DFT results

Compound  Space group  Case  Functional  Remark  Result  expt.
ReTe2  No. 164  -  LDA  -  volume 23.6 A^3/atom  -
14H-CSi  -  -  PBE0@PBE  -  calculated band gap Eg 3.39 eV  CSi (6H, P63mc): band gap = 2.9 eV
HfO6PbSr2  No. 87  -  AM05  -  volume 14.2 A^3/atom  -
AlBGaN3  No. 8  -  rev-vdW-DF2  -  heat of formation -0.63 eV per atom  -
Al3Mo5  No. 140  -  PET-OMat-S (machine-learned potential)  without LO-TO splitting  highest optical phonon frequency at Γ 536 cm^-1  -
CMoNTi  No. 156  +1% uniaxial deformation along [1-100], cell otherwise fixed  GGA-PBE  -  mean density of states in a window of roughly ±0.2 eV centred on EF 0.374 states/eV per atom; E_strained − E_unstrained 1.550 meV per atom; uniaxial stress σ (positive in tension) 5.000 GPa  -
WTiSi2  Pmc21  +1.5% uniaxial strain along [010]  BLYP  -  calculated band gap Eg 0.00 eV  -
AlN6Sc5  No. 156  at the lattice parameters of Ga5AlN6  GGA-PBEsol  -  c33 269.1 GPa; c44 30.16 GPa; νH 0.469; longitudinal wave velocity of the polycrystalline aggregate 7.907 km s⁻¹; aggregate shear-wave velocity VS 1.913 km s⁻¹; θD from the mean sound velocity 290.5 K  -